Simulation summary

crystal	symmetry	case	theory	remark	result
gallium nitride	-	O–Zn complex (O(N)–Zn(Ga)), most stable geometry for each charge state	hybrid DFT (HSE06)	not checked against measurements	lowest principal elastic dipole moment at charge 0 (positive sign: defect expands the lattice) 1.8 eV; median of the three elastic dipole tensor eigenvalues for the defect with charge 0 (positive when the crystal tends to expand) 2.1 eV; maximum eigenvalue of the elastic dipole tensor P_ij for q = 0 (positive = expansive) 2.5 eV
alpha-alumina	R3̄c	Ge–Si complex (Ge(Al)–Si(Al)), most stable geometry for each charge state	hybrid DFT (HSE06)	the pair may not be bound; not checked against measurements	minimum principal component of the elastic dipole tensor, charge state +2, Fermi level at the valence band maximum (positive for expansion) -6.1 eV; elastic dipole tensor, middle principal component, q = +2, E_F at VBM, positive if the defect expands the lattice -6.0 eV; largest elastic dipole eigenvalue at charge +2, Fermi energy at the valence-band maximum (positive if the lattice expands) 10.4 eV
4H-SiC	P63mc	C on Si's site next to interstitial C, in its lowest form at each charge	hybrid DFT (HSE06)	not checked against measurements	minimum principal component of the elastic dipole tensor, charge state +2, Fermi level at the valence band maximum (positive for expansion) -10.7 eV; elastic dipole tensor, middle principal component, q = +2, E_F at VBM, positive if the defect expands the lattice -9.2 eV; largest elastic dipole eigenvalue at charge +2, Fermi energy at the valence-band maximum (positive if the lattice expands) 21.2 eV
m-hafnium oxide	-	Lu–Si complex (Lu(Hf)–Si(Hf)), most stable geometry for each charge state	DFT (r2SCAN)	not checked against measurements	minimum principal component of the elastic dipole tensor, charge state -1, Fermi level at the valence band maximum (positive for expansion) -9.5 eV; elastic dipole tensor, middle principal component, q = -1, E_F at VBM, positive if the defect expands the lattice 9.4 eV; largest elastic dipole eigenvalue at charge -1, Fermi energy at the valence-band maximum (positive if the lattice expands) 13.9 eV
HZO	Pc	La–Ti complex (La(Hf)–Ti(Hf)), ordered alloy, lowest-energy configuration for each charge state	DD-r2SCAN	the pair may not be bound; the supercell may bias an open shell's anisotropy; not checked against measurements	minimum principal component of the elastic dipole tensor, charge state -2, Fermi level at the valence band maximum (positive for expansion) 14.1 eV; elastic dipole tensor, middle principal component, q = -2, E_F at VBM, positive if the defect expands the lattice 20.8 eV; largest elastic dipole eigenvalue at charge -2, Fermi energy at the valence-band maximum (positive if the lattice expands) 27.9 eV